Within r2SCAN, the praseodymium scandium sulfide PrScS3 (Pnma, #62) is found to have an electron mass (along a) of 1.1 m_e, an electron mass (along b) of 1.6 m_e and an electron mass (along c) of 1.8 m_e. Ba2Sr2In3 intermetallic (R-3m, #166) was studied in r2SCAN, where its net magnetic moment equals 0.1 μB per atom. Within r2SCAN+rVV10, Na4CeY3Se8 (R-3m) is found to have an energy above hull of 5 meV/atom, a cohesive energy of 4.70 eV/atom and a density of 4.56 g/cm³. the thallium silver uranium telluride TlAgUTe3 (Cmcm, #63) was studied in r2SCAN+rVV10, where its states at the Fermi level per eV per atom of its element (Te 5p) equals 0.12.